Simulation summary

At the r2SCAN level, an O atom (bonded to 1 Ga and 3 Zn; 2.45 Å from the defect) at interstitial H (charge -1; as H on metal; nearest metals Zn at 1.7 Å, Zn at 1.8 Å, In at 2.2 Å, Zn at 2.5 Å and In at 3.2 Å) in amorphous-phase InGaZnO₄ (remark: not checked against measurements; a learned potential made the glass; usually not the lowest form at this charge; without the cell's charged background, about 0.2 eV higher per unit of positive charge; with the core hole its sign may differ) shows an initial-state O 1s binding-energy shift (relative to its element's mean in the defect-free film) of 0.40 eV and an initial-state O 1s binding-energy shift (relative to the same atom without the defect) of -0.20 eV.